Simulation summary

At the TPSS level, Nb₂Pd (P4/nmm, no. 129) shows a cell volume per atom of 17.1 Å³/atom.

According to OFR2, InB₃Sb₂As₂ (Amm2, no. 38) has a cell volume per atom of 19.4 Å³/atom.

According to DFT-PBEsol, InAl₅P₆ (R3, no. 146) has a stiffness matrix element C13 of 44.38 GPa, a stiffness matrix element C33 of 165.1 GPa, a stiffness matrix element C44 of 34.03 GPa, a polycrystalline Poisson's ratio ν (Hill average) of 0.285, a Vickers hardness (empirical model) of 6.297 GPa and an aggregate compressional wave velocity V_P of 6.982 km/s.

At the N12 level, CsK₂I₃ (P3̄m1, no. 164) shows an electron effective mass m* of 0.35 m₀.

According to hybrid DFT (HSE06), Ca₂AlSi (Amm2, no. 38) (remark: doubtful: it includes the strain energy of another functional's geometry) has a heat of formation of -0.43 eV atom⁻¹.

At the SG4 level, InSeF (C2/m, no. 12) shows an electron effective mass m* of 0.23 m₀.

According to DFT (LDA), RbNaCdS₂ (I4̄m2, no. 119) has an electron effective mass m* of 0.21 m₀.

According to BLYP, K₂NaRhH₆ (P3̄m1, no. 164) has a cell volume per atom of 17.9 Å³/atom.

At the TASK level, RbTaO₃ (R3̄, no. 148) shows a directionally averaged hole effective mass (harmonic mean) of 1.973 m₀.

At the MACE-MPA-0 (machine-learned potential) level, Cr₂Ni₅Pt (I4/mmm, no. 139) shows a VRH shear modulus G of 108.6 GPa, an aggregate Young's modulus Y (VRH) of 274.2 GPa, a maximum zone-centre vibrational frequency of the computational cell of 274.5 cm-1, a ΔH_mix relative to CrPt₃ (Pm3̄m) and CrNi₃ (Pm3̄m) of -10.89 meV/atom, a polycrystalline Poisson's ratio ν (Hill average) of 0.263 and an aggregate compressional wave velocity V_P of 5.748 km/s.

According to DFT (r2SCAN), CaPbC₄N₄S₄ (C2, no. 5) has a calculated lowest direct bandgap of 3.291 eV.

At the HSE06+D3 level, H5NCl2 (Imm2) (at 8 GPa) shows a calculated bandgap energy of 7.70 eV.

According to PET-MAD-S 1.6 (machine-learned potential), Hf₂PbC MAX phase (+1.5% isotropic strain within the (0001) plane) (remark: without LO-TO splitting) has a maximum zone-center phonon frequency (no LO-TO splitting) of 553 cm-1.

According to DFT (LDA), SbAsO₄ (I4₁/a, no. 88) has an electron effective mass m* of 0.62 m₀.

According to MS0, TiHfGe (P4/nmm, no. 129) (remark: doubtful: the average over energy may be far from the value at the Fermi level itself, and can even change the other way) has a density of electronic states g(E) within roughly 0.2 eV on either side of the Fermi level of 0.699 states/eV per atom.

According to WC, Mo₃PtSe₈ (R3̄, no. 148) has a calculated bandgap energy of 0.00 eV.